Calculated properties

[PBEsol+SOC] FeLaSrBaO₆ in F-43m, No. 216 (remark: not the ground state; doubtful: it includes the strain energy of another functional's geometry): mixing energy relative to Ba₂LaFeO₆ and Sr₂LaFeO₆ in the Fm-3m structure = 1.468 meV/atom